DFT results

[DD-PBE0 on HSE06 geometries] monoclinic ZrO2, Ta–Ge complex (Ta_Zr–Ge_Zr), charge 0, spin 1/2, about C1 symmetry, nucleus: Ta with 7 O at 1.96 to 2.25 Å, part of the defect, 3.89 Å from the atom with the most spin (remark: transition-metal guests' couplings missed their lab check; this charge is never the stable one; the PAW potential made test molecules' isotropic parts too large; the isotropic part lacks core polarization): A_iso(¹⁸¹Ta) = -11.9 MHz